Q: What does r²SCAN ΔSCF on r²SCAN+rVV10 geometries give for a C atom (bonded to 2 H, C and S) of intact adsorbed EtSH on OH-terminated α-Al2O3(1-102) with terminal and bridging OH densities of 4.1 and 4.1 nm⁻², respectively (adsorbate coverage of 0.82 per nm²) (remark: its lab check passed, but had no case like this; at best metastable, as a reacted form is lower)?
A: The C 1s binding energy (referenced to the vacuum level of the adsorbate-free surface, calibrated to one measured line) is 290.41 eV.

Q: What does DFT (r2SCAN) give for an O atom (bonded to 1 Ga and 3 Zn; to 3 Zn without the defect; 2.62 Å from the defect) at interstitial H (charge -1; as a hydroxyl; nearest metals Zn at 2.5 Å, Ga at 2.5 Å, Zn at 2.5 Å, Ga at 2.7 Å and Zn at 3.0 Å) in amorphous multicomponent oxide with In, Ga and Zn cations in a mole ratio of 1:3:6 (remark: such values missed their lab check; a learned potential made the glass; metals trap two of the electrons, and in HSE06 such forms are almost never as stable as charge +1; includes a lasting rearrangement of the glass; the sign means little, as η is near 1)?
A: The ¹⁷O quadrupole coupling constant (C_Q) is -2.67 MHz and the quadrupolar asymmetry is 0.99.

Q: What does r²SCAN+rVV10 give for the reaction O-H* + SiMe2Cl2 → O-SiMe2Cl* + HCl (first ligand exchange) on α-cristobalite SiO2(101) at a hydroxyl coverage of 4.9 nm⁻² (one OH per silanol Si) (cell area 1.63 nm²)?
A: The pre-reaction HOMO level of the slab relative to E_vac is -8.31 eV, the lowest unoccupied energy level of the starting slab with respect to vacuum is -1.60 eV and the out-of-plane dipole moment change per cell from the starting surface to the transition state (outward positive) is 0.18 e Å.

Q: What does DFT (r2SCAN) give for an O atom (bonded to 2 In and 1 Ga; to 2 In and 2 Ga without the defect; 2.43 Å from the defect) at interstitial H (charge -1; as H on metal; nearest metals In at 1.7 Å, In at 2.1 Å, In at 2.9 Å, Ga at 3.0 Å and In at 3.6 Å) in amorphous oxide of In and Ga in the atomic ratio 3:1 (remark: not checked against measurements; a learned potential made the glass; usually not the lowest form at this charge; includes a lasting rearrangement of the glass; without the cell's charged background, about 0.2 eV higher per unit of positive charge; with the core hole its sign may differ)?
A: The ΔEB(O 1s, initial state) with respect to the pristine-film O average is -0.54 eV and the O 1s binding energy shift without final-state effects, relative to the same atom in the absence of the defect is -0.32 eV.

Q: What does ωB97X-D3(BJ) give for the protonolysis reaction VCl4 + CH3CH(CH3)OH → V(CH3CH(CH3)O)Cl3 + HCl in the gas phase?
A: The V-O distance (new bond, first product) is 1.70 Å, the V-O Mayer BO (bond formed, product 1) is 1.25, the Hirshfeld partial charge on the V atom of the first product is 0.40 e, the H–Cl internuclear separation for the new bond in the second-listed product is 1.28 Å and the BO_Mayer(H–Cl) of the new bond in product 2 is 0.99.

Task: estimate the HSE06 ΔSCF on HSE06+D3(BJ) geometries result for an O atom (bonded to 3 Hf at 2.01 to 2.17 Å; 2.5 Å from the defect's centre; 4.1 Å into the amorphous HfO2 from the interface) at an O vacancy (charge 0; 3.2 Å into the amorphous HfO2 from the interface) in a stack of amorphous HfO2/monolayer WS2 stack (remark: atoms' shifts narrowly missed their lab check; one small model of the interface).
Answer: O 1s BE shift vs. the same atom without the defect 0.06 eV

Task: estimate the HSE06-D3(BJ)//r²SCAN+rVV10 result for the etch step (*Ge)(*GeH)GeCl2 → the surface without it + GeCl2(g) (GeCl2 leaving; once the site has reacted with 1 HCl) on H-terminated Ge(110) (one H per surface Ge atom) (cell area 1.36 nm²) (remark: its k-points omit Γ, so the gap may be too wide).
Answer: bottom of the slab's unoccupied states relative to vacuum at the end of the step, with any evolved gas removed -3.42 eV

Task: estimate the r²SCAN-D4//ωB97X-D3(BJ) result for the gas-phase protolysis Ru(MeCp)2 + CH3OH → Ru(CH3O)(MeCp) + MeCpH (MeCpH: 1-methylcyclopentadiene) (remark: the same calculation in ωB97M-V missed its lab check on transition metals' reaction enthalpies).
Answer: ΔH_rxn at 298 K 234.8 kJ mol⁻¹

Task: estimate the r²SCAN+rVV10 result for a surface Hf atom (bonded to 4 O and 2 F, and to As of the adsorbate; 1.0 Å below the adsorbate-free surface's top heavy atom) beside intact adsorbed AsH3 on fluorine-terminated m-HfO2(001) with a bridging F density of 7.6 nm⁻² (adsorbate coverage of 0.95 per nm²) (remark: one of several forms of this termination; the surface is metastable, as it has a lower form).
Answer: smallest bond length d(Hf–O) 1.94 Å, longest Hf–O bond 2.22 Å, smallest bond length d(Hf–F) 2.10 Å, longest Hf–F bond 2.16 Å and hafnium–arsenic bond distance to the adsorbate 2.94 Å

Task: estimate the HSE06-D3(BJ) on r²SCAN+rVV10 geometries result for free-standing monolayer h-BN with a single B vacancy whose 3 rim atoms are replaced by O (supercell of the sheet containing 71 atoms).
Answer: theoretical gap between the filled and empty levels at Γ 5.75 eV

Q: What does r²SCAN with HSE06 band edges give for Zn_Al in cubic ordered Ga0.875Al0.125As in F-43m, no. 216 (atomically ordered alloy, growth limit most favourable to defect formation, zinc and aluminum chemical potentials of -0.22 and -1.03 eV, respectively, measured from the elements) (remark: not checked against measurements)?
A: The formation energy at the VBM for charge state -1 is 0.59 eV and the formation energy (EF = Eg/2) is -0.16 eV.

Task: estimate the r²SCAN+rVV10//rev-vdW-DF2 result for SiH4 adsorbed on Si-terminated NbSi2(10-12) precovered with 5.2 I per nm² (1.53 nm² cell) (remark: a rough estimate, and no saddle).
Answer: penetration barrier through the adlayer, relative to the gas-phase molecule 0.23 eV

Q: What does TASK give for an O vacancy near the interface of HfO2/SiO2 on Si0.75Ge0.25(001) strained to Si (2.5 Å into the amorphous SiO2 from interface 1, the upper (001) face of Si0.75Ge0.25 against SiO2, at a site bonded to 2 Si) (remark: one site in one model; the same calculation in HSE06 missed its lab check)?
A: The effective electron correlation energy, U_eff, of the defect in charge state +1 is -2.46 eV.

Task: estimate the ωB97M-V/SMD//B3LYP-D4 result for the NH3-promoted aqueous-phase hydrolysis of the Ge-Si linkage in the Ge(SiH3)3-SiH3 cluster representing SiGe (3 more waters included explicitly, 1 mol dm⁻³ etchant, proceeds directly with no adduct) (remark: this method missed its lab check; ωB97M-V's barriers for Ge and SiGe are far above those from measured etch rates).
Answer: in vacuo electronic energy contribution to the free energy of activation at 25 °C 157.4 kJ mol⁻¹, implicit-solvent correction to the activation free energy at 25 °C -31.6 kJ mol⁻¹, vibrational zero-point term in the activation Gibbs energy at T = 25 °C 4.0 kJ mol⁻¹, ΔH_therm contribution to ΔG‡(25 °C) -1.0 kJ mol⁻¹ and -TΔS term in the Gibbs free energy barrier at 25 °C 57.5 kJ mol⁻¹

Q: What does HSE06-D3(BJ)//r²SCAN+rVV10 give for the reaction Al(CH3)3(g) → Al(CH3)2* + CH3* (dissociative adsorption) at the two atoms of one dimer (bare As and bare As) on clean InAs(001)-β2(2×4) (the dimer is a top one, 2.96 nm² cell) (remark: r2SCAN+rVV10 missed its lab check on barriers)?
A: The energy barrier measured from the adsorbed state is 1.50 eV, the ΔETS with reactants at infinite separation as reference is 0.34 eV, the ΔE‡_rev is 0.63 eV and the overall reaction barrier, maximum energy rise from any state to a subsequent state is 1.50 eV.

Q: What does DFT (PBEsol) give for polar orthorhombic (Pca21) Hf0.5Zr0.5O2 with Sr on 3.12% of the cation sites and compensating vacancies on 1.56% of the O sites ((111) layer under equibiaxial strain of +2%, one Zr16Hf15SrO63 special quasi-random cell, domain-wall-free switching through Pbcm with oxygen displaced across the cation layers) (remark: not checked against measurements)?
A: The ΔEsw (switching barrier) is 153.4 meV per formula unit, the energy of the switched state relative to the initial state, with the dopant sites unchanged is -0.3 meV per formula unit and the switched charge density along c divided by two (Ps) is 68.7 μC cm⁻².